{"compound": "Hf2IrMn3Ti2", "space_group": "Pmmm, #47", "method": "DFT (LDA)", "remark": "doubtful: it includes the strain energy of another functional's geometry", "enthalpy of formation [eV atom⁻¹]": -0.4}
{"compound": "Nb2ZrVB3", "space_group": "Cm", "method": "PET-OMAD-S (machine-learned potential)", "enthalpy of formation [eV atom⁻¹]": -0.4}
{"compound": "Cr3PtZr8", "space_group": "C222, #21", "method": "DFT (r2SCAN)", "remark": "doubtful: it includes the strain energy of another functional's geometry", "enthalpy of formation [eV atom⁻¹]": 0.0}
{"compound": "Ga2IrRuSr", "space_group": "I-4m2, #119", "method": "PET-OMat-S (machine-learned potential)", "enthalpy of formation [eV atom⁻¹]": -0.4}
{"compound": "FeCo4Al3", "space_group": "P4/mmm", "method": "PET-OMat-S (machine-learned potential)", "enthalpy of formation [eV atom⁻¹]": -0.5}
{"compound": "S8Ta3V2", "space_group": "C2/m, #12", "method": "DFT-PBEsol", "enthalpy of formation [eV atom⁻¹]": -1.0}
{"compound": "VCu3O6", "space_group": "Cmc21", "method": "hybrid DFT (HSE06)", "enthalpy of formation [eV atom⁻¹]": -1.2}
{"compound": "GaSb", "space_group": "R-3m, #166", "measured": "GaSb (F-43m): formation enthalpy -41.8 kJ/mol (298 K)", "method": "hybrid DFT (HSE06)", "remark": "doubtful: it includes the strain energy of another functional's geometry", "enthalpy of formation [eV atom⁻¹]": -0.2}
{"compound": "Ge6Nb2Ti", "space_group": "C222, #21", "method": "optB86b-vdW", "remark": "doubtful: it includes the strain energy of another functional's geometry", "enthalpy of formation [eV atom⁻¹]": -0.4}
{"compound": "AgAuPdSn4", "space_group": "P2/m, #10", "method": "DFT (LDA)", "remark": "doubtful: it includes the strain energy of another functional's geometry", "enthalpy of formation [eV atom⁻¹]": -0.2}
{"compound": "Cd4HgSSe4", "space_group": "Imm2, #44", "method": "BLYP", "remark": "doubtful: it includes the strain energy of another functional's geometry", "enthalpy of formation [eV atom⁻¹]": -0.6}
{"compound": "Ba3O7Ta2", "space_group": "I4/mmm, #139", "method": "DFT-PBEsol", "enthalpy of formation [eV atom⁻¹]": -2.9}
{"compound": "As2HfP2Ti3", "space_group": "P3m1, #156", "method": "DFT-PBEsol", "enthalpy of formation [eV atom⁻¹]": -1.2}
{"compound": "Ag2STe3Y2", "space_group": "Cm, #8", "method": "PET-OMat-S (machine-learned potential)", "enthalpy of formation [eV atom⁻¹]": -1.0}
{"compound": "MoPt2S5Te", "space_group": "Cm, #8", "method": "MACE-MPA-0 (machine-learned potential)", "remark": "doubtful: it includes the strain energy of another functional's geometry", "enthalpy of formation [eV atom⁻¹]": -0.3}
{"compound": "Ca2O8Ru3", "space_group": "C2/m, #12", "method": "DFT-PBEsol", "remark": "doubtful", "enthalpy of formation [eV atom⁻¹]": -1.7}
{"compound": "Zr3MoRu2Si3", "space_group": "Amm2", "method": "DFT (LDA)", "remark": "doubtful: it includes the strain energy of another functional's geometry", "enthalpy of formation [eV atom⁻¹]": -0.9}
{"compound": "SrAu2SiTe3Se", "space_group": "P1", "method": "PET-OMat-S (machine-learned potential)", "enthalpy of formation [eV atom⁻¹]": -0.5}
{"compound": "IrPt2S6", "space_group": "C2/m, #12", "system": "two-dimensional (2D) nanosheet, 1 layer", "method": "r2SCAN+D3(BJ)", "enthalpy of formation [eV atom⁻¹]": -0.4}
{"compound": "Al2CoHf3Zr3", "space_group": "P-62m, #189", "method": "DFT-PBEsol", "enthalpy of formation [eV atom⁻¹]": -0.3}
{"compound": "Ti6CBi2", "space_group": "I4/mmm", "method": "hybrid DFT (HSE06)", "remark": "doubtful: it includes the strain energy of another functional's geometry", "enthalpy of formation [eV atom⁻¹]": -0.3}
{"compound": "Cu3Nb2O8", "space_group": "P-1", "method": "DFT (r2SCAN)", "remark": "not the ground state", "enthalpy of formation [eV atom⁻¹]": -1.9}
{"compound": "V4MoMn5", "space_group": "P4/mmm", "method": "PET-OMat-S (machine-learned potential)", "enthalpy of formation [eV atom⁻¹]": -0.2}
{"compound": "FeGaGeMn5", "space_group": "Amm2, #38", "method": "DFT (r2SCAN)", "remark": "doubtful: it includes the strain energy of another functional's geometry", "enthalpy of formation [eV atom⁻¹]": 0.1}